Calculated properties

Q: What does HSE give for ZrTi2N3 (P-6m2)?
A: The mean atomic volume is 10 Å³ per atom.

Task: estimate the r²SCAN result for monoclinic Ag3SnF7 (Cm).
Answer: conduction-band effective mass 0.50 mₑ

Q: What does r²SCAN give for rhombohedral MgHgS2 (R3m) (remark: without LO-TO splitting)?
A: The top zone-centre optical mode is 332 cm⁻¹.

Task: estimate the LDA result for triclinic HgGaAlS3Se (P1) (ε_biax = -1% in the (010) plane).
Answer: computed energy gap 1.5 eV